Calculated properties

According to r2SCAN meta-GGA, InSnBi(1 0 0) surface (I4mm, no. 107) (t_film = 9.0 Å) (remark: doubtful) has a density of electronic states g(E) within roughly 0.2 eV on either side of the Fermi level of 0.514 states/eV per atom.

At the r2SCAN meta-GGA level, AuCu2NiSn2(1 0 0) surface (C2/m, no. 12) (t_film = 19.5 Å) shows a density of electronic states g(E) within roughly 0.2 eV on either side of the Fermi level of 0.380 states/eV per atom.

According to HSE06 hybrid DFT, Cu2Sb3(10-11) surface (R-3c, no. 167) (t_film = 8.4 Å) has a density of electronic states g(E) within roughly 0.2 eV on either side of the Fermi level of 0.364 states/eV per atom.

At the rev-vdW-DF2 level, the (11-20) surface of YNi2Ga (R-3m) (12.3 Å film) shows a density of electronic states g(E) within roughly 0.2 eV on either side of the Fermi level of 0.712 states/eV per atom.

At the r2SCAN meta-GGA level, Co2Pt4CuAl(0 1 0) surface (Cm, no. 8) (t_film = 6.8 Å) shows a density of electronic states g(E) within roughly 0.2 eV on either side of the Fermi level of 0.593 states/eV per atom, a spin polarisation near the Fermi level of -31.54 % and a largest local spin magnetic moment μ_spin of 2.162 μ_B.

According to r2SCAN+rVV10, the (100) surface of Zr2Ni2Ag (P4/mbm) (10.5 Å film) (remark: doubtful: the average over energy may be far from the value at the Fermi level itself, and can even change the other way) has a density of electronic states g(E) within roughly 0.2 eV on either side of the Fermi level of 0.695 states/eV per atom.

According to SG4, ScAg2Zn (Cmcm) has a density of electronic states g(E) within roughly 0.2 eV on either side of the Fermi level of 0.596 states/eV per atom.

According to HSE06 hybrid DFT, a (110) film of HfTa2Mn3 (≈9-Å-thick layer) has a density of electronic states g(E) within roughly 0.2 eV on either side of the Fermi level of 0.342 states/eV per atom, a spin polarisation near the Fermi level of -47.22 % and a largest local spin magnetic moment μ_spin of 3.510 μ_B.

At the optB86b-vdW level, the (110) surface of Al (I4/mmm) (4.0 Å film) (remark: doubtful) shows a density of electronic states g(E) within roughly 0.2 eV on either side of the Fermi level of 0.549 states/eV per atom.

At the HSE06 hybrid DFT level, the (100) surface of LaMn2GeSi (I4mm) (4.0 Å film) shows a density of electronic states g(E) within roughly 0.2 eV on either side of the Fermi level of 0.421 states/eV per atom, a spin polarisation near the Fermi level of -21.47 % and a largest local spin magnetic moment μ_spin of 4.095 μ_B.

According to BEEF-vdW, Ba2RhNi(11-20) surface (R3m, no. 160) (t_film = 4.2 Å) has a density of electronic states g(E) within roughly 0.2 eV on either side of the Fermi level of 1.034 states/eV per atom, a spin polarisation near the Fermi level of -47.64 % and a largest local spin magnetic moment μ_spin of 0.433 μ_B.

According to HISS, Cu7GaAl4(0 0 1) surface (P-1, no. 2) (t_film = 19.0 Å) has a density of electronic states g(E) within roughly 0.2 eV on either side of the Fermi level of 0.235 states/eV per atom.